Computed values

DyRhIn (P-62m) was studied in r2SCAN meta-GGA, where its dν/dP of the highest-wavenumber mode equals 3.7 cm-1/GPa, its Gruneisen parameter of the highest phonon mode equals 2.17, its min. Grüneisen γ (modes ≥ 50 cm-1) equals 1.5 and its modulus of volume elasticity equals 108 GPa.

Cr₃AlC₂ (P6₃/mmc) was studied in r2SCAN meta-GGA, where its dν/dP of the highest-wavenumber mode equals 3.5 cm-1/GPa, its Gruneisen parameter of the highest phonon mode equals 0.81, its min. Grüneisen γ (modes ≥ 50 cm-1) equals 0.58 and its modulus of volume elasticity equals 152 GPa.